{"compound": "interstitial H near the interface of amorphous SiO2 on amorphous InGaZnO4 (model 2)", "system": "3.1 Å into the amorphous InGaZnO4 from interface 1, bonded to 1 O at charge +1, bonded to 1 Zn at charge -1", "method": "hybrid DFT (HSE06)", "remark": "one site in one model", "net spin moment, q = +1 [Bohr magnetons]": 0.00, "nearest-neighbor distance of the H atom, to O, charge state +1 [angstrom]": 1.019, "partial charge of the hydrogen atom from intrinsic atomic orbitals, charge state +1 [e]": 0.35}
{"compound": "the third transition state in the aqueous cleavage of the Si-H bond of Si(SiH3)(OH)2-H (a cluster model of silicon) by OH⁻", "system": "3 further explicit waters, etchant at 1 mol/L, associative path; at this point: H transfer", "method": "B3LYP-D4/C-PCM", "silicon–hydrogen separation along the bond to the leaving group [angstrom]": 3.449, "imag. freq. (abs. value) [cm^-1]": 976}
{"compound": "one N atom replacing one O atom in a-In2O3", "system": "site: O, original coordination: 4 In (2.12, 2.15, 2.17, 2.47 Å)", "method": "DFT (r2SCAN)", "remark": "a learned potential made the glass; not checked against measurements, and a related check on crystals missed; one site in one model; includes a lasting rearrangement of the glass", "(1+/1-) charge transition level above the VBM [eV]": 1.09}
{"compound": "aqueous Si-Si bond oxidation by H2O2 with added HCl in the Si(SiH3)(OH)2-SiH3 cluster used to model silicon", "system": "3 additional explicit water molecules, 1 M preassociated etchant, stepwise oxidation", "method": "ωB97M-V/C-PCM//B3LYP-D4", "remark": "this method missed its lab check", "maximum Gibbs energy rise from the reactants or any minimum to a later transition state at 25 °C [kJ mol⁻¹]": 84.7, "log10 of the Eyring rate constant per bond (s⁻¹) at 25 °C and 1 M preassociated etchant": -2.0}
{"compound": "dissociation of adsorbed MoO2Cl2 into MoO2Cl* and Cl* on Si-terminated Mo3Si(110)", "method": "harmonic transition-state theory on r²SCAN+rVV10//rev-vdW-DF2", "remark": "the same calculation in rev-vdW-DF2 missed its lab check on barriers; it probably has a faster way to split", "200 °C forward rate constant, log10(k/s⁻¹)": 9.7, "300 °C forward rate constant, log10(k/s⁻¹)": 10.2, "400 °C forward rate constant, log10(k/s⁻¹)": 10.6, "log10(k_rev/s⁻¹) at 300 °C, per site at unit coverages": 8.2, "base-10 logarithm of the reactive sticking coefficient at 300 °C": 0.0}
{"compound": "the reaction Al(C2H5)2(Cp)* → Al(C2H5)2* + (Cp)* on Al/Rh-terminated RhAl(110)", "method": "rev-vdW-DF2", "remark": "this method missed its lab check", "reaction barrier measured from the adsorbed reactant [eV]": 0.66, "E_a,app (from the gas-phase reactant) [eV]": -1.93}
{"compound": "amorphous oxide of In and Ga in the atomic ratio 3:1", "system": "O atom (neighbours In at 2.04 Å (which has 6 O), In at 2.09 Å (5 O), In at 2.13 Å (6 O); 3.0 Å from the defect) at an O vacancy (charge +1; the missing O was bonded to 1 In and 2 Ga; nearest metals Ga at 1.7 Å, Ga at 2.2 Å, In at 2.2 Å, In at 3.2 Å and Ga at 3.2 Å)", "method": "HSE06 on r²SCAN geometries", "remark": "a learned potential made the glass; this form is never the stable one in HSE06", "s-orbital spin population in the atom's PAW sphere [electrons]": 0.004, "n_p↑ − n_p↓ within the atomic PAW sphere [electrons]": 0.044}
{"compound": "Σ83 (119)[1-10] symmetric tilt grain boundary in diamond-cubic C", "method": "DFT (r2SCAN)", "remark": "a lower structure may exist", "r_void,max (void center to nearest nucleus) [angstrom]": 1.98}